## tetragonal W8Mo(110) in I4/mmm, #139, 6.7 Å thick film
PET-OMat-S (machine-learned potential) results
surface energy γ: 3.2 J/m²

## cubic AgInSn(110) in F-43m, #216, 4.7 Å thick film
DFT-PBEsol results
surface energy γ: 0.6 J/m²

## orthorhombic CsLi2Sb(100) in Pmmn, #59, 19.1 Å thick film
DFT (LDA) results
remark: doubtful: it includes the strain energy of another functional's geometry
surface energy γ: 0.6 J/m²

## Cs2PbCl2At2 in I4/mmm, (100) surface, 8.5 Å film
DFT-HSE06 results
surface energy γ: 0.1 J/m²

## trigonal Cd3ZnS3Te(11-20) in P3m1, #156, 10.3 Å thick film
r2SCAN+SOC results
remark: doubtful: it includes the strain energy of another functional's geometry
surface energy γ: 0.2 J/m²

## tetragonal Ti3Ru2Cu(110) in P4/mmm, #123, 8.6 Å thick film
DFT-HSE06 results
remark: doubtful: it includes the strain energy of another functional's geometry
surface energy γ: 2.4 J/m²

## monoclinic Ca2GaAl2(010) in C2/m, #12, 6.7 Å thick film
DFT (LDA) results
remark: doubtful: it includes the strain energy of another functional's geometry
surface energy γ: 1.0 J/m²

## cubic MgTaRuIr(110) in F-43m, #216, 6.6 Å thick film
r2SCAN+D3(BJ)-ATM+SOC results
remark: doubtful: it includes the strain energy of another functional's geometry
surface energy γ: 2.8 J/m²

## Mg3RhCu2 in P-3m1, (10-10) surface, 3.8 Å film
PET-OMAD-S (machine-learned potential) results
surface energy γ: 1.3 J/m²

## orthorhombic TaNb2W2Mo(010) in Amm2, #38, 9.0 Å thick film
SevenNet-0 (machine-learned potential) results
surface energy γ: 2.7 J/m²

## orthorhombic Ba2In(010) in Pnma, #62, 5.8 Å thick film
DFT (LDA) results
remark: doubtful: it includes the strain energy of another functional's geometry
surface energy γ: 0.4 J/m²

## monoclinic ZrTaW2C4(100) in P21/m, #11, 11.9 Å thick film
DFT-HSE06 results
remark: doubtful: it includes the strain energy of another functional's geometry
surface energy γ: 3.4 J/m²

## orthorhombic BeZnTe2(010) in Pna21, #33, 12.4 Å thick film
HSE12 results
remark: doubtful: it includes the strain energy of another functional's geometry
surface energy γ: 0.3 J/m²

## monoclinic MoIr5(010) in C2/m, #12, 5.8 Å thick film
r2SCAN+D3(BJ)-ATM results
surface energy γ: 3.6 J/m²

## orthorhombic Pb2SeTe(100) in Pmmn, #59, 13.3 Å thick film
PET-OMat-S (machine-learned potential) results
surface energy γ: 0.2 J/m²

## orthorhombic TaPt(001) in Pmma, #51, 5.0 Å thick film
rev-vdW-DF2 results
remark: doubtful: it includes the strain energy of another functional's geometry
surface energy γ: 2.7 J/m²

## tetragonal Be2Zn3SSe4(100) in I-4m2, #119, 7.6 Å thick film
DFT-PBEsol results
surface energy γ: 0.4 J/m²

## tetragonal TiNi2Cu(110) in P4/mmm, #123, 6.4 Å thick film
HSE12 results
remark: doubtful: it includes the strain energy of another functional's geometry
surface energy γ: 1.9 J/m²

## Ti4MoIr3 in I4/mmm, (100) surface, 6.6 Å film
DFT (LDA) results
remark: doubtful: it includes the strain energy of another functional's geometry
surface energy γ: 2.9 J/m²

## orthorhombic VRh(100) in Cmmm, #65, 14.4 Å thick film
PET-OMat-S (machine-learned potential) results
surface energy γ: 2.6 J/m²

## monoclinic Ti4Mo3(110) in C2/m, #12, 8.0 Å thick film
DFT (LDA) results
remark: doubtful: it includes the strain energy of another functional's geometry
surface energy γ: 2.5 J/m²

## Hf4TiZn5 in P4/mmm, (101) surface, 6.3 Å film
DFT-r2SCAN results
surface energy γ: 2.1 J/m²

## hexagonal HfZrPd4In2(11-20) in P-6m2, #187, 11.2 Å thick film
DFT-r2SCAN results
surface energy γ: 1.5 J/m²

## K3H2F in Immm, (100) surface, 7.7 Å film
r2SCAN+rVV10 results
surface energy γ: 0.4 J/m²

## trigonal Ni2AgAl3(11-20) in P3m1, #156, 5.6 Å thick film
DFT-HSE06 results
remark: doubtful: it includes the strain energy of another functional's geometry
surface energy γ: 1.4 J/m²

## trigonal Sc3GeS2(11-20) in P-3m1, #164, 5.6 Å thick film
DFT-PBEsol results
surface energy γ: 1.4 J/m²

## cubic CoFe(110) in Pm-3m, #221, 4.0 Å thick film
SevenNet-0 (machine-learned potential) results
surface energy γ: 2.0 J/m²

## tetragonal NbPd2Al3(101) in P4/mmm, #123, 5.6 Å thick film
r2SCAN+SOC results
remark: doubtful: it includes the strain energy of another functional's geometry
surface energy γ: 1.8 J/m²

## rhombohedral AuBi2Sb(10-10) in R-3m, #166, 5.0 Å thick film
HISS results
remark: doubtful: it includes the strain energy of another functional's geometry
surface energy γ: 0.2 J/m²

## tetragonal Sc3Ir2Zn(110) in P4/mmm, #123, 6.7 Å thick film
DFT-PBEsol results
surface energy γ: 1.7 J/m²

## cotunnite-type manganese(II) fluoride(001) in Pnma, #62, 3.4 Å thick film
HSEsol results
remark: not the ground state; doubtful: it includes the strain energy of another functional's geometry
surface energy γ: 0.1 J/m²

## tetragonal AuCu2Zn(100) in I-4m2, #119, 5.6 Å thick film
r2SCAN+rVV10 results
surface energy γ: 1.7 J/m²